Calculated properties

| crystal | space group | case | method | remark | result |
|---|---|---|---|---|---|
| trigonal Ba2NF | P-3m1 | - | DFT-PBE | - | hole effective mass (harmonic mean over directions) 2.301 m_0 |
| TiSiO4 | P-3m1 | on the lattice of GeSiO4 | SCAN | - | hole effective mass (harmonic mean over directions) 1.159 m_0 |
| Gd2S3-type Sc2O3 | - | - | DFT-PBE | - | hole effective mass (harmonic mean over directions) 1.019 m_0 |
| orthorhombic SrCaTiSnO6 | Pmmm | - | LDA+U | - | hole effective mass (harmonic mean over directions) 1.078 m_0 |
| monoclinic Pb4SSeTe2 | C2/m | - | rev-vdW-DF2 | doubtful | hole effective mass (harmonic mean over directions) 0.130 m_0 |
| AgGaTe2 | I-42d | - | DFT-PBEsol | doubtful: the gap is so narrow that the bands may be inverted | hole effective mass (harmonic mean over directions) 0.072 m_0 |
| B6N5P | R32 | at 2 GPa | optB88-vdW | - | hole effective mass (harmonic mean over directions) 0.467 m_0 |
| Al4TeSe2S | P3m1 | +1.6% uniaxial strain along [1-100] | PBE+D3(BJ) | - | hole effective mass (harmonic mean over directions) 0.312 m_0; E_strained − E_unstrained 1.630 meV per atom; uniaxial tensile stress (negative in compression) 1.310 GPa |
| BaSrZr2O6 | P4/mmm | - | DFT-r2SCAN | doubtful | hole effective mass (harmonic mean over directions) 1.239 m_0 |
| orthorhombic CsNaCl2 | Cmcm | - | DFT (LDA) | - | hole effective mass (harmonic mean over directions) 1.388 m_0 |
| trigonal InScN2 | P3m1 | biaxial ε∥ = +2%, (0001) plane | DFT-PBEsol | - | hole effective mass (harmonic mean over directions) 1.226 m_0; E_strained − E_unstrained 6.586 meV per atom; mean biaxial stress (tension positive) 3.362 GPa |
| Cs2SiCl2F4 | I4/mmm | -0.5% biaxial strain in the (110) plane | vdW-DF-C09 | - | hole effective mass (harmonic mean over directions) 1.808 m_0; E_strained − E_unstrained 0.130 meV per atom; mean biaxial stress (tension positive) -0.205 GPa |